DFT results

We ran r²SCAN-D4//ωB97X-D3(BJ) on the gas-phase dissociative electron attachment e⁻ + MgEt(NH2) → MgEt + NH2⁻ (remark: not checked against measurements) and found that its thermochemical threshold energy at 0 K is 2.79 eV.